Computed values

Task: estimate the r2SCAN result for Al2O3 (No. 167) (corundum phase, under uniaxial tensile stress in the [10-10] direction).
Answer: length of the most stretched Al–O bond at 0% tensile strain 1.967 Å, length of the most stretched Al–O bond at 1% tensile strain 1.981 Å, length of the most stretched Al–O bond at 2.5% tensile strain 2.003 Å, length of the most stretched Al–O bond at 5% tensile strain 2.045 Å, length of the most stretched Al–O bond at 7.5% tensile strain 2.102 Å and length of the most stretched Al–O bond at 8.8% tensile strain 2.147 Å